Calculated properties

We ran RPBE//r²SCAN+rVV10 on the reaction O-H* + AlMe2(OiPr) → O-AlMe(OiPr)* + CH4 (first ligand exchange) on α-cristobalite SiO2(101) with 4.9 single silanols per nm² (1.63 nm² cell) (remark: not checked against measurements) and found that its E$_{ads}$ before reaction (negative = bound) is -0.42 eV, its reaction energy from separated reactants to separated products is -2.16 eV, its reaction energy ΔE, separated reactants → adsorbed products (before desorption) is -2.05 eV and its desorption energy of the gaseous product is -0.11 eV. When the reaction PH3(g) → PH2* + H* (dissociative adsorption) at the two atoms of one dimer (bare Si and bare Si) on bare Si(001)-2×1 in a supercell containing four dimers (1.18 nm² simulation cell) is calculated with rev-vdW-DF2//r²SCAN+rVV10 (remark: not checked against measurements), the E$_{ads}$ before reaction (negative = bound) is -1.13 eV and the energy of the product relative to the separated reactants is -2.15 eV.